Computed values

[r2SCAN+SOC] Ba2Au3Cu in Fmmm: DOS within ~0.4 eV of E_F = 0.408 states/eV per atom
[DFT-PBEsol] antiperovskite Co3ZnC: DOS within ~0.4 eV of E_F = 0.978 states/eV per atom, spin polarization near the Fermi level = -28.43 %, maximum local spin moment = 0.366 Bohr magnetons
[DFT (r2SCAN)] D019 Ti3In in P63/mmc, Cu substituting for In, 25% Cu: DOS within ~0.4 eV of E_F = 1.266 states/eV per atom
[optPBE-vdW] Ni6Zn2C in P4/mmm: DOS within ~0.4 eV of E_F = 0.603 states/eV per atom
[hybrid DFT (HSE06)] MoP2 in Cmc21, Li incorporated on the Mo sublattice, 1 of 12 replaced: DOS within ~0.4 eV of E_F = 0.116 states/eV per atom
[HISS] LaNb2Al4 in I4/mmm: DOS within ~0.4 eV of E_F = 0.546 states/eV per atom
[DFT (r2SCAN)] Sr2PdNiAs4 in Pm, Ag incorporated on the Pd sublattice, 1 of 4 replaced (remark: doubtful: the average over energy may be far from the value at the Fermi level itself, and can even change the other way): DOS within ~0.4 eV of E_F = 0.399 states/eV per atom
[DFT (r2SCAN)] Zr4GaSnN2 in P-6m2, neutral Zr-on-Ga antisite, 32 atoms/cell: DOS within ~0.4 eV of E_F = 0.445 states/eV per atom